Relaxed structures from a DFT study of these cases:
- C on O's site with added H near the interface of amorphous Al2O3 on amorphous InGaZnO4
- C on O's site near the interface of amorphous Al2O3 on amorphous InGaZnO4

They can include metastable forms and reference structures, such as a clean host or a free molecule. Learned potentials proposed many of the starting structures, and made any amorphous part.

A periodic cell (Al52CGa20HIn20O157Zn20, charge +1), relaxed in r2SCAN:
271
Lattice="11 0 0 0 11 0 0 0 25.6374" pbc="T T T"
O 7.636 9.468 0.242
Ga 8.258 3.732 0.338
O 0.345 9.94 0.313
In 2.583 3.969 0.455
Zn 6.962 0.254 0.557
Zn 3.586 0.449 0.67
O 5.749 7.185 0.735
Ga 5.678 5.279 1.108
In 10.969 6.151 1.141
In 9.484 9.052 1.056
O 5.909 3.15 1.217
O 9.014 5.253 1.173
In 3.623 7.565 1.169
O 1.405 7.735 1.169
O 3.833 5.405 1.309
O 3.111 2.196 1.51
O 9.028 2.583 1.595
Zn 10.915 2.936 1.606
O 0.463 1.05 1.745
O 3.5 9.772 1.658
Zn 1.618 9.671 1.93
O 0.943 4.464 2.155
O 5.942 0.202 2.252
O 8.99 10.536 2.47
Ga 5.734 1.992 2.597
O 9.706 7.483 2.565
O 6.398 5.423 2.885
Zn 8.506 5.731 3.04
Ga 10.548 0.276 3.094
O 4.279 7.732 3.2
Ga 2.772 1.968 3.272
Zn 8.711 2.705 3.458
O 0.454 9.674 3.547
O 1.202 6.73 3.74
In 4.383 9.997 3.744
O 2.573 0.242 3.757
O 4.492 2.572 3.843
O 7.109 1.788 3.941
Ga 1.49 4.891 3.874
Ga 10.855 7.939 3.946
In 7.504 10.668 3.905
Zn 5.053 4.466 4.026
In 6.042 7.142 4.231
O 1.645 2.954 4.336
O 9.382 4.283 4.299
O 6.264 9.154 4.288
Zn 2.969 7.126 4.426
O 10.104 1.421 4.458
O 3.28 5.111 4.533
O 7.961 6.607 4.943
Zn 1.658 10.275 5.114
Zn 10.85 3.196 5.338
O 3.012 8.893 5.354
O 6.283 3.945 5.5
Ga 6.053 2.06 5.596
O 8.559 10.072 5.734
C 4.831 0.475 5.751
O 0.905 4.859 5.789
O 10.701 8.041 5.77
H 3.788 0.796 5.881
In 8.279 4.702 6.034
In 2.695 3.719 6.133
O 4.995 6.652 6.065
In 9.716 0.745 6.451
In 8.715 7.933 6.499
O 7.53 1.486 6.622
Zn 0.34 6.386 6.742
O 0.649 10.658 6.718
O 5.142 10.557 6.869
O 9.83 2.871 7.015
In 3.857 8.043 7.039
O 1.593 2.471 7.333
Zn 5.595 5.184 7.261
O 9.48 6.011 7.311
O 4.21 3.794 7.474
In 7.245 10.503 7.486
O 1.728 7.55 7.646
O 7.04 8.421 7.611
Ga 0.545 9.055 7.694
O 7.311 4.433 7.927
Zn 1.578 0.721 8.146
O 9.889 8.629 8.349
O 8.975 0.36 8.42
In 7.992 2.477 8.511
In 0.199 3.244 8.736
Ga 4.661 10.597 8.702
Ga 4.385 2.574 8.795
O 5.99 1.763 8.918
O 4.167 8.816 8.905
O 3.418 0.903 9.049
Zn 8.569 5.486 9
O 5.361 6.22 9.019
O 1.415 9.729 9.294
In 6.262 8.066 9.51
O 0.4 1.319 9.626
O 6.28 10.246 9.602
O 9.383 3.824 9.659
Zn 1.98 7.853 9.666
O 1.552 4.191 9.996
Ga 9.764 7.955 10.055
O 8.113 7.019 10.184
O 4.223 3.574 10.348
In 9.809 0.27 10.39
Ga 4.451 5.409 10.364
O 0.265 7.007 10.432
O 8.165 1.608 10.612
Zn 2.253 10.92 10.601
Zn 6.381 0.963 10.685
O 3.077 6.694 10.727
Ga 2.568 3.184 11.205
O 9.647 9.387 11.25
O 2.254 1.479 11.74
In 9.156 3.045 11.707
In 1.012 5.507 11.652
O 3.153 9.607 11.845
O 5.341 5.997 11.944
Zn 7.431 6.359 11.994
Ga 4.153 7.592 11.982
O 5.709 8.615 12.052
O 5.272 1.198 12.205
O 10.979 3.689 12.295
O 8.108 4.667 12.441
O 10.148 1.028 12.53
O 2.723 4.455 12.511
Zn 4.835 10.389 12.587
Ga 0.924 1.311 13
Ga 9.713 8.977 13.057
O 8.191 7.837 13.181
Zn 4.305 4.898 13.432
O 0.45 8.321 13.441
Ga 2.162 9.167 13.386
O 3.184 7.479 13.492
Ga 5.939 2.048 13.665
O 7.799 2.226 13.711
O 0.375 5.698 13.66
Ga 6.606 8.524 13.803
O 5.849 3.861 13.944
O 1.447 10.816 13.946
Al 0.019 4.041 14.108
Al 7.714 4.127 14.07
O 6.186 10.275 14.13
O 0.886 2.504 14.344
O 9.439 10.017 14.539
Al 0.539 7.038 14.694
In 9.296 1.133 14.768
O 9.378 3.818 14.857
O 7.412 5.651 15.034
O 3.061 9.305 15.12
O 5.666 7.681 15.242
O 4.09 5.76 15.303
Al 3.597 7.577 15.327
O 5.314 1.532 15.374
Al 6.156 0.011 15.735
O 1.928 6.824 15.706
O 10.123 7.319 15.669
Al 1.901 10.508 15.691
O 3.04 3.459 15.798
Al 5.783 5.78 15.837
O 0.639 4.317 16.019
Al 9.755 9.074 16.037
Al 1.369 2.568 16.084
Al 2.413 5.104 16.067
Al 8.55 6.572 16.108
O 7.822 0.363 16.232
O 2.241 1.07 16.317
O 8.107 8.361 16.327
Al 4.562 2.827 16.411
O 0.396 9.749 16.382
O 10.492 1.917 16.469
Al 9.757 3.606 16.682
O 5.708 4.181 16.762
O 5.47 9.822 16.827
Al 6.46 8.303 16.957
O 8.029 2.85 17.248
O 8.886 5.185 17.191
O 3.918 7.708 17.293
O 6.657 6.469 17.352
Al 7.242 4.365 17.633
O 2.674 10.211 17.685
Al 7.887 1.195 17.795
O 2.481 5.261 17.837
O 4.275 2.003 17.93
Al 4.13 9.356 17.871
O 1.506 2.642 18.056
Al 0.928 9.634 18.096
Al 2.609 1.115 18.155
Al 2.699 6.917 18.352
O 10.287 3.561 18.496
O 6.462 0.578 18.64
O 1.343 7.996 18.553
O 10.162 9.149 18.602
Al 10.863 1.843 18.679
Al 1.137 4.356 18.669
O 6.715 8.551 18.728
O 0.848 0.261 18.844
O 9.303 0.87 18.785
O 0.098 5.793 18.904
Al 9.432 5.096 19.222
Al 7.183 6.842 19.167
O 7.439 4.799 19.333
O 8.922 6.885 19.326
Al 10.676 7.489 19.297
Al 5.106 1.568 19.473
O 4.516 9.384 19.645
Al 9.459 10.357 19.69
Al 6.355 10.013 19.81
O 3.318 0.94 19.882
O 3.434 6.777 19.952
O 1.876 4.278 20.353
O 5.929 6.434 20.361
O 0.438 1.966 20.46
O 5.99 2.844 20.455
O 7.968 10.217 20.524
Al 0.961 0.241 20.738
Al 6.141 4.666 20.808
Al 4.819 7.802 20.764
O 5.546 0.398 20.872
O 9.749 4.754 20.945
O 2.058 9.793 20.864
Al 3.74 10.529 20.945
O 0.1 7.518 21.023
Al 2.941 5.514 21.078
O 10.429 10.421 21.114
Al 1.305 3.031 21.495
O 6.178 8.822 21.463
O 4.375 4.614 21.638
Al 6.601 1.686 21.825
Al 0.045 5.815 21.825
Al 1.662 8.206 21.808
O 3.602 8.237 22.048
Al 7.586 9.631 22.149
O 8.278 2.359 22.245
O 1.809 6.303 22.175
O 7.183 4.881 22.32
Al 8.868 4.218 22.398
O 1.004 0.522 22.542
O 2.704 2.495 22.512
O 0.415 3.999 22.634
O 3.863 10.945 22.753
Al 4.161 3.407 22.922
Al 10.615 10.272 22.899
O 6.974 0.115 22.998
O 9.057 9.088 22.998
O 5.622 2.435 23.122
O 9.783 5.958 23.107
Al 2.481 0.886 23.317
O 0.784 8.902 23.312
O 5.031 6.434 23.653
Al 4.155 7.906 23.676
Al 5.346 10.812 23.726
Al 6.587 5.762 23.751
Al 9.28 7.482 23.779
Al 8.735 1.748 23.866
O 10.01 0.536 24.209
O 9.301 3.564 24.216
O 7.594 7.16 24.239
Al 0.085 3.957 24.329
O 5.392 9.117 24.272
O 4.09 3.511 24.686
O 2.861 8.078 24.819
O 2.168 0.541 24.969
Al 5.71 2.636 25.03
O 7.504 1.95 25.142
O 6.69 4.605 25.141
Al 1.094 8.439 25.059
O 5.193 0.81 25.193
O 0.999 5.167 25.196
O 10.298 7.679 25.232
O 0.569 2.596 25.335
Al 6.58 8.221 25.258
Al 0.478 0.762 25.528

A periodic cell (Al52CGa20HIn20O157Zn20, net moment 1 μB), relaxed in r2SCAN:
271
Lattice="11 0 0 0 11 0 0 0 25.6374" pbc="T T T"
O 7.575 9.464 0.203
O 0.299 9.899 0.223
Ga 8.315 3.783 0.296
In 2.579 3.927 0.489
Zn 6.968 0.256 0.616
Zn 3.551 0.542 0.691
O 5.715 7.184 0.667
Ga 5.693 5.285 1.048
In 9.421 9.055 1.015
O 5.821 3.222 1.125
O 8.995 5.347 1.11
In 3.579 7.494 1.06
In 10.983 6.126 1.245
O 1.398 7.706 1.152
O 3.841 5.371 1.303
O 9.086 2.664 1.563
Zn 10.99 2.883 1.62
O 3.353 9.788 1.557
O 0.432 0.962 1.702
O 3.073 2.204 1.664
Zn 1.477 9.633 1.835
O 0.977 4.412 2.238
O 5.829 0.278 2.286
O 8.82 10.604 2.367
Ga 5.753 2.11 2.514
O 9.693 7.584 2.563
O 6.392 5.519 2.825
Ga 10.397 0.265 3.023
Zn 8.507 5.81 2.986
O 4.266 7.659 3.074
Ga 2.837 2.069 3.473
Zn 8.856 2.871 3.469
O 0.453 9.749 3.527
In 4.242 9.832 3.463
O 7.14 2.072 3.753
O 1.009 6.67 3.753
O 4.605 2.707 3.853
Zn 4.947 4.695 3.953
Ga 1.31 4.808 4.045
Ga 10.78 8.028 4.017
In 7.368 10.874 3.962
O 2.947 0.365 4.077
In 6.129 7.307 4.108
O 9.472 4.524 4.178
Zn 2.845 7.087 4.246
O 10.103 1.454 4.375
O 6.036 9.361 4.355
O 1.638 2.942 4.549
O 3.185 5.166 4.657
O 8.01 6.799 4.894
O 2.891 8.834 5.098
Zn 1.677 10.357 5.087
O 8.735 9.917 5.305
Ga 5.871 2.401 5.433
O 6.34 4.219 5.389
O 6.904 0.91 5.924
Zn 0.07 3.001 5.87
O 0.821 4.888 5.935
O 5.212 6.858 5.939
O 10.717 8.164 5.864
In 8.408 4.822 5.95
In 9.481 0.609 6.212
H 3.604 1.537 6.296
In 8.647 8.12 6.487
C 4.261 2.345 6.641
O 9.287 2.788 6.634
In 2.694 4.098 6.598
O 0.657 10.8 6.694
Zn 0.272 6.477 6.787
In 3.929 8.188 6.809
Zn 5.684 5.286 6.968
O 4.452 10.245 7.125
O 9.397 6.211 7.34
O 1.765 7.57 7.537
O 1.223 2.761 7.563
Ga 0.727 9.137 7.616
In 6.509 10.695 7.555
O 7.278 4.51 7.833
O 7.156 8.693 7.8
O 3.957 5.202 7.889
O 8.61 0.432 8.083
Zn 1.621 0.913 8.059
In 8.071 2.56 8.415
Ga 4.463 2.331 8.596
O 10.171 9.004 8.623
O 6.191 1.696 8.693
O 4.21 8.213 8.919
Ga 3.955 10.138 8.922
Zn 8.455 5.534 9.007
O 1.979 9.75 9.046
O 3.323 0.95 9.183
In 0.294 3.139 9.542
Zn 2.293 7.683 9.509
O 9.327 3.748 9.615
O 5.759 10.282 9.639
O 0.341 1.015 9.683
Ga 4.408 5.297 9.684
In 6.312 8.147 9.666
In 9.614 10.87 9.846
O 6.022 6.097 10.007
O 4.505 3.443 10.106
O 1.948 4.129 10.094
Ga 10.077 7.888 10.148
O 8.439 7.05 10.204
O 0.623 6.969 10.381
Zn 6.33 0.927 10.567
O 8.225 1.313 10.555
Zn 1.999 0.021 10.653
O 3.312 6.431 10.745
Ga 3.061 3.086 11.264
O 9.88 9.38 11.285
In 1.434 5.506 11.678
O 2.206 1.577 11.772
In 9.039 2.731 11.815
Zn 7.472 6.186 11.814
O 5.662 8.637 11.762
O 3.028 9.752 11.78
O 10.923 3.7 11.962
Ga 4.378 7.3 11.997
O 5.276 1.207 12.142
O 8.106 4.495 12.401
Zn 4.822 10.331 12.436
O 3.044 4.346 12.565
O 10.18 1.173 12.842
O 5.75 6.396 12.894
Ga 0.999 1.344 13.133
O 8.216 7.771 13.093
Ga 9.702 8.902 13.067
Ga 2.188 9.149 13.326
O 3.225 7.483 13.404
O 0.484 8.254 13.414
Ga 5.95 1.975 13.646
Zn 4.499 4.944 13.559
O 0.564 5.578 13.593
O 7.812 2.149 13.729
Ga 6.496 8.179 13.653
Al 10.93 3.975 13.751
O 5.903 3.755 14.018
O 6.097 10.023 14.021
O 1.44 10.793 13.98
Al 7.729 4.089 14.081
O 1.032 2.735 14.3
Al 0.595 6.951 14.627
O 9.463 9.91 14.562
In 9.302 1.013 14.805
O 9.467 3.879 14.778
O 7.433 5.575 15.09
O 3.054 9.248 15.098
O 5.293 1.405 15.318
Al 3.623 7.542 15.328
O 4.112 5.732 15.378
O 5.694 7.628 15.351
O 10.163 7.204 15.583
Al 6.13 10.85 15.593
O 1.954 6.76 15.673
Al 1.91 10.448 15.706
O 3.071 3.422 15.848
Al 5.807 5.761 15.91
Al 9.806 8.954 16.018
Al 1.381 2.568 16.085
Al 2.472 5.071 16.122
Al 8.609 6.483 16.097
O 7.769 0.266 16.174
O 2.218 1.037 16.292
O 10.529 1.894 16.351
Al 4.601 2.746 16.386
O 0.691 4.284 16.415
O 8.193 8.245 16.405
O 0.413 9.665 16.401
Al 9.845 3.584 16.647
O 5.728 4.111 16.78
O 5.502 9.778 16.83
Al 6.512 8.258 16.961
O 8.057 2.772 17.158
O 8.912 5.117 17.202
O 3.901 7.696 17.3
O 6.658 6.41 17.414
Al 7.279 4.275 17.619
Al 7.878 1.121 17.731
O 2.679 10.181 17.672
O 4.296 1.916 17.903
O 2.58 5.247 17.884
Al 4.15 9.335 17.857
Al 2.618 1.068 18.142
O 1.511 2.543 18.11
Al 0.931 9.578 18.117
Al 2.73 6.9 18.375
O 10.252 3.468 18.514
Al 1.109 4.33 18.482
O 1.354 7.947 18.578
O 10.168 9.078 18.621
O 6.488 0.537 18.653
O 9.312 0.798 18.72
Al 10.876 1.796 18.742
O 6.75 8.519 18.739
O 0.836 0.195 18.876
O 0.076 5.745 18.85
Al 9.44 5.018 19.225
Al 7.197 6.798 19.164
O 7.458 4.696 19.332
Al 10.671 7.421 19.293
O 8.922 6.809 19.37
Al 5.111 1.507 19.46
O 4.536 9.348 19.634
Al 9.462 10.309 19.674
Al 6.373 9.982 19.799
O 3.333 0.881 19.873
O 3.458 6.764 19.973
O 1.83 4.273 20.299
O 5.945 6.382 20.353
O 0.415 1.902 20.513
O 5.975 2.789 20.45
O 7.976 10.204 20.534
Al 0.956 0.183 20.756
Al 6.147 4.61 20.77
Al 4.844 7.764 20.754
O 5.552 0.347 20.879
O 2.055 9.749 20.856
Al 3.745 10.47 20.947
O 9.782 4.683 20.952
Al 2.932 5.463 21.032
O 0.111 7.449 21.013
O 10.419 10.371 21.114
Al 1.302 3.035 21.45
O 6.2 8.771 21.467
O 4.365 4.567 21.61
Al 6.59 1.645 21.813
Al 0.073 5.76 21.82
Al 1.666 8.157 21.78
O 3.617 8.256 22.018
Al 7.586 9.61 22.149
O 8.26 2.33 22.248
O 1.845 6.275 22.166
O 7.183 4.847 22.289
Al 8.862 4.184 22.384
O 2.689 2.449 22.467
O 1 0.43 22.57
O 0.479 3.999 22.651
O 3.86 10.932 22.756
Al 4.134 3.368 22.893
Al 10.601 10.221 22.894
O 6.968 0.09 23.014
O 9.054 9.067 23.007
O 5.607 2.405 23.111
O 9.792 5.922 23.096
Al 2.472 0.863 23.307
O 0.755 8.826 23.28
O 5.026 6.422 23.615
Al 4.138 7.888 23.636
Al 6.586 5.755 23.694
Al 5.332 10.808 23.74
Al 9.288 7.446 23.765
Al 8.712 1.724 23.869
O 9.992 0.523 24.2
O 9.32 3.54 24.195
O 7.582 7.159 24.183
Al 0.104 3.958 24.336
O 5.345 9.107 24.256
O 4.051 3.474 24.662
O 2.818 8.012 24.763
O 2.167 0.555 24.972
Al 5.706 2.628 24.991
Al 1.042 8.365 25.015
O 6.723 4.619 25.089
O 5.184 0.807 25.213
O 7.495 1.949 25.158
O 10.274 7.638 25.235
Al 6.556 8.209 25.192
O 0.592 2.583 25.328
O 0.988 5.151 25.263
Al 0.454 0.742 25.483

A periodic cell (Al52CGa20HIn20O157Zn20, charge +1), relaxed in r2SCAN:
271
Lattice="11 0 0 0 11 0 0 0 25.6374" pbc="T T T"
O 0.288 9.896 0.247
O 7.568 9.408 0.267
Ga 8.23 3.639 0.36
In 2.522 3.884 0.442
Zn 6.888 0.188 0.578
Zn 3.503 0.48 0.622
O 5.708 7.122 0.721
In 9.445 9.024 1.023
Ga 5.649 5.207 1.077
O 8.986 5.196 1.12
In 10.93 6.102 1.067
In 3.535 7.42 1.068
O 1.367 7.682 1.095
O 5.866 3.049 1.22
O 3.802 5.305 1.289
O 3.394 9.696 1.441
O 3.042 2.155 1.554
O 0.359 0.979 1.739
O 8.95 2.558 1.71
Zn 10.853 2.889 1.67
Zn 1.525 9.613 1.825
O 0.877 4.458 2.161
O 5.855 0.104 2.326
O 9.742 7.438 2.474
O 8.914 10.428 2.546
Ga 5.697 1.94 2.635
O 6.401 5.359 2.832
Zn 8.55 5.669 2.986
Ga 10.469 0.236 3.133
O 4.29 7.652 3.086
Ga 2.763 1.982 3.345
In 4.294 9.799 3.35
O 0.492 9.673 3.493
Zn 8.662 2.645 3.606
O 2.741 0.207 3.746
O 1.302 6.8 3.703
O 4.487 2.574 3.877
Ga 1.454 4.939 3.861
Ga 10.86 7.913 3.876
O 7.008 1.724 4.008
Zn 5.033 4.479 4.033
In 6.111 7.144 4.035
In 7.464 10.638 4.033
O 9.338 4.281 4.332
O 1.652 3.013 4.37
O 10.086 1.39 4.511
O 3.279 5.179 4.543
Zn 3.035 7.159 4.568
O 6.002 9.256 4.558
O 8.017 6.784 4.792
Zn 1.727 10.149 5.05
H 4.3 0.395 5.263
O 3.243 8.95 5.277
Zn 10.894 3.167 5.458
O 6.262 4.004 5.483
O 10.648 8.111 5.648
Ga 5.975 2.167 5.71
O 0.808 4.973 5.739
O 8.565 10.125 5.738
In 8.213 4.941 5.948
O 5.221 6.671 5.936
C 4.453 0.847 6.241
In 2.673 4.056 6.241
In 9.761 0.645 6.572
O 7.477 1.506 6.602
In 8.763 8.183 6.574
In 4.913 8.599 6.581
Zn 0.268 6.537 6.718
O 0.855 10.771 6.685
Zn 2.569 1.089 6.975
O 9.889 2.73 7.108
O 4.92 10.732 7.119
O 1.557 2.655 7.229
Zn 5.638 5.324 7.341
O 9.376 6.239 7.288
O 4.213 3.991 7.571
O 1.631 7.594 7.566
O 6.969 8.7 7.634
O 7.397 4.494 7.828
Ga 0.848 9.257 7.816
In 6.938 10.859 7.852
O 10.124 8.879 8.414
O 8.836 0.382 8.514
In 8.103 2.598 8.468
O 4.329 8.474 8.626
Ga 4.465 2.629 8.76
In 0.266 3.123 8.818
O 6.118 1.887 8.859
O 3.405 1.086 8.989
Zn 8.558 5.573 8.992
Ga 4.062 10.289 8.978
O 5.766 6.134 9.194
O 2.106 9.779 9.176
Zn 2.391 7.604 9.329
O 9.438 3.904 9.64
In 6.297 8.139 9.628
O 0.186 1.225 9.665
O 5.846 10.334 9.772
O 1.654 4.105 9.998
Ga 9.974 7.988 10.04
Zn 1.843 0.437 10.142
O 8.264 7.139 10.166
O 4.387 3.545 10.392
Ga 4.694 5.37 10.446
O 0.464 7.017 10.368
In 9.6 0.269 10.522
Zn 6.23 1.171 10.676
O 8.078 1.702 10.678
O 3.269 6.607 10.679
Ga 2.72 3.184 11.234
O 9.779 9.373 11.301
In 1.107 5.503 11.625
O 2.253 1.489 11.693
In 9.185 3.108 11.687
O 3.362 9.433 11.847
Zn 7.526 6.408 11.976
Ga 4.214 7.609 11.99
O 5.888 8.532 11.977
O 5.441 5.99 12.054
O 5.222 1.24 12.261
O 0.011 3.71 12.269
O 8.116 4.685 12.443
O 2.778 4.444 12.537
Zn 4.939 10.37 12.487
O 10.134 1.048 12.588
Ga 0.95 1.293 12.974
Ga 9.801 8.949 13.108
O 8.289 7.806 13.227
Ga 2.256 9.132 13.319
Zn 4.338 4.955 13.462
O 3.24 7.376 13.5
O 0.534 8.302 13.451
Ga 5.94 2.068 13.698
O 7.796 2.232 13.745
O 0.457 5.685 13.655
Ga 6.677 8.479 13.795
O 1.517 10.786 13.869
O 5.864 3.875 13.997
Al 0.059 4.034 14.085
Al 7.736 4.119 14.071
O 6.229 10.23 14.085
O 0.918 2.489 14.32
O 9.487 9.989 14.582
Al 0.602 7.023 14.698
In 9.302 1.108 14.752
O 9.418 3.825 14.838
O 7.451 5.626 15.052
O 3.098 9.267 15.091
O 5.706 7.642 15.225
Al 3.629 7.542 15.321
O 5.32 1.49 15.38
O 4.114 5.729 15.351
Al 1.929 10.479 15.614
O 1.963 6.798 15.742
O 10.179 7.295 15.676
Al 6.171 10.965 15.691
O 3.059 3.423 15.795
Al 5.814 5.732 15.836
O 0.664 4.286 16.023
Al 1.392 2.535 16.062
Al 2.442 5.07 16.073
Al 8.609 6.542 16.086
Al 9.796 9.044 16.095
O 7.823 0.334 16.213
O 2.249 1.025 16.289
O 8.139 8.309 16.334
O 0.461 9.711 16.345
Al 4.58 2.793 16.407
O 10.512 1.89 16.454
Al 9.786 3.586 16.657
O 5.726 4.136 16.771
O 5.503 9.784 16.803
Al 6.483 8.255 16.938
O 8.053 2.826 17.229
O 8.909 5.162 17.195
O 3.942 7.684 17.29
O 6.648 6.427 17.364
Al 7.26 4.336 17.623
O 2.715 10.193 17.695
Al 7.882 1.17 17.768
O 2.499 5.219 17.845
O 4.278 1.969 17.923
Al 4.164 9.33 17.851
O 1.52 2.598 18.038
Al 2.622 1.077 18.13
Al 0.976 9.606 18.052
Al 2.708 6.887 18.323
O 10.305 3.529 18.477
O 1.353 7.971 18.544
O 10.152 9.113 18.497
O 6.465 0.555 18.637
Al 10.866 1.801 18.629
Al 1.139 4.314 18.643
O 9.302 0.828 18.748
O 6.719 8.519 18.718
O 0.846 0.216 18.814
O 0.106 5.763 18.88
Al 9.439 5.066 19.19
Al 7.185 6.805 19.151
O 7.446 4.761 19.328
O 8.926 6.858 19.31
Al 10.679 7.458 19.252
Al 5.101 1.539 19.462
O 4.527 9.357 19.633
Al 9.454 10.306 19.632
Al 6.358 9.987 19.786
O 3.316 0.914 19.876
O 3.434 6.738 19.933
O 1.853 4.237 20.344
O 0.42 1.917 20.425
O 5.934 6.399 20.356
O 5.976 2.813 20.453
O 7.972 10.181 20.501
Al 0.95 0.197 20.695
Al 4.818 7.77 20.73
Al 6.142 4.632 20.792
O 2.061 9.76 20.845
O 5.544 0.366 20.869
O 9.742 4.721 20.916
Al 3.737 10.499 20.924
O 0.09 7.489 20.985
Al 2.93 5.471 21.052
O 10.428 10.348 21.059
Al 1.269 2.986 21.47
O 6.169 8.788 21.459
O 4.362 4.578 21.638
Al 6.582 1.656 21.811
Al 0.026 5.786 21.782
Al 1.654 8.166 21.764
O 3.595 8.186 22.015
O 1.787 6.257 22.145
Al 7.575 9.604 22.122
O 8.259 2.316 22.23
O 7.18 4.831 22.312
Al 8.874 4.171 22.375
O 0.97 0.481 22.505
O 2.673 2.459 22.494
O 0.35 3.918 22.622
O 3.84 10.909 22.745
Al 4.135 3.361 22.911
Al 10.595 10.23 22.851
O 6.964 0.078 23.002
O 9.036 9.05 22.976
O 5.602 2.388 23.124
O 9.77 5.914 23.078
Al 2.443 0.848 23.28
O 0.764 8.865 23.262
Al 4.139 7.848 23.635
Al 6.575 5.692 23.745
O 5.024 6.381 23.671
Al 9.249 7.435 23.74
Al 5.325 10.763 23.712
Al 8.691 1.696 23.85
O 9.98 0.5 24.18
O 9.257 3.513 24.221
O 7.575 7.1 24.233
Al 0.039 3.903 24.32
O 5.358 9.066 24.256
O 4.047 3.431 24.683
O 2.811 7.98 24.742
O 2.097 0.543 24.936
Al 5.683 2.582 25.027
Al 1.051 8.38 24.988
O 6.646 4.521 25.139
O 5.169 0.749 25.2
O 7.488 1.882 25.165
O 0.987 5.113 25.156
O 10.263 7.64 25.185
Al 6.537 8.153 25.233
O 0.5 2.571 25.379
Al 0.406 0.734 25.51
